First-principles data

When ZrTaB4 (P6/mmm, No. 191) is calculated with r2SCAN, the L* is 79, the CIE 1976 a* coordinate is 1, the colour coordinate b* is 11 and the C* (CIELAB color) is 11.
We ran r²SCAN+rVV10 on C5H4BrNO3 (Pna21, No. 33) and found that its density of states effective mass for electrons is 10 m_0, its effective DOS N_c (T = 300 K) is 7.9e+20 per cm³, its energy difference between the first and second conduction bands is 0.00 eV, its effective mass of a hole (m*_h) is 17 m_0, its m_dh* is 14 m_0 and its effective density of states at the valence band edge at room temperature is 1.4e+21 per cm³.